First-principles data

Task: estimate the phonons alone in PBEsol, at 300 K result for Ca2Pt2Al in Immm.
Answer: 300 K mean free path of conduction electrons 12.5 nm

Task: estimate the phonons alone in PBEsol, at 300 K result for Ni2SbTe2 in R3m.
Answer: 300 K mean free path of conduction electrons 6.4 nm

Task: estimate the phonons alone in PBEsol, at 300 K result for RuRhAl2 in Fm-3m.
Answer: 300 K mean free path of conduction electrons 39.7 nm

Q: What does phonons alone in PBEsol, at 300 K give for SrPd3Zn2 in P6/mmm?
A: The 300 K mean free path of conduction electrons is 20.7 nm.

Task: estimate the phonons alone in PBEsol, at 300 K result for LaPdCd2 in Cmcm.
Answer: 300 K mean free path of conduction electrons 7.9 nm

Q: What does phonons alone in r2SCAN, at 300 K give for Sc2GeTe in P-6m2?
A: The 300 K mean free path of conduction electrons is 17.0 nm.

Q: What does phonons alone in PBEsol, at 300 K give for ZrNiP in P63/mmc?
A: The 300 K mean free path of conduction electrons is 3.8 nm.

Q: What does phonons alone in PBEsol, at 300 K give for LuAg2 in I4/mmm?
A: The 300 K mean free path of conduction electrons is 22.8 nm.

Task: estimate the phonons alone in r2SCAN, at 300 K result for Li2MgAu in F-43m.
Answer: 300 K mean free path of conduction electrons 9.0 nm

Q: What does phonons alone in PBEsol, at 300 K give for ordered Hf0.5Zr0.5N in R-3m?
A: The 300 K mean free path of conduction electrons is 6.0 nm.

Task: estimate the phonons alone in PBEsol, at 300 K result for Zr2TlN MAX phase.
Answer: 300 K mean free path of conduction electrons 7.5 nm

Task: estimate the phonons alone in PBEsol, at 300 K result for Mg4Ag3Bi in P4/mmm.
Answer: 300 K mean free path of conduction electrons 12.7 nm